Simulation summary

Calculations on CuHgH2F6 (P2_1/c, No. 14) with DFT-r2SCAN yield an electron effective mass along a direction 5° from the reciprocal axis c* of 3.9 m_0 and a me* at 5° from a of 37 m_0.

Calculations on MgCdTe2 (P-4m2, No. 115) with r2SCAN+rVV10 yield a me* in the ab plane of 0.16 m_0 and an electron effective mass along [001] of 0.18 m_0.

With r2SCAN+rVV10, we obtain for Na3TlAs2 (Ibam, No. 72) an electron effective mass along the a axis of 0.21 m_0, a b-axis electron effective mass of 0.22 m_0 and an electron effective mass along [001] of 0.25 m_0.

Calculations on C4H8GeO8 (P2_1/c, No. 14) with r2SCAN+rVV10 yield an effective electron mass at 23° to the [10−1] direction of 3.7 m_0, a b-axis electron effective mass of 7.6 m_0 and an effective electron mass at 28° to the [101] direction of 30 m_0.

Calculations on Tl2MgCrF6 (I4/mmm, No. 139) with r2SCAN+U yield a me* in the ab plane of 0.82 m_0 and an electron effective mass along [001] of 0.36 m_0.

Calculations on Cu2ZrTe2S (C2/m, No. 12) with DFT-r2SCAN yield a b-axis electron effective mass of 0.46 m_0, a me* at 4° from a of 1.1 m_0 and an electron effective mass along a direction 4° from the reciprocal axis c* of 3.5 m_0.

Calculations on NiInGaF6 (P312, No. 149) with r2SCAN+U yield a me* in the ab plane of 4.5 m_0 and an electron effective mass along [001] of 3.6 m_0.

With DFT-r2SCAN, we obtain for K2Pt(IO3)6 (R-3, No. 148) a me* in the ab plane of 17 m_0 and an electron effective mass along [001] of 23 m_0.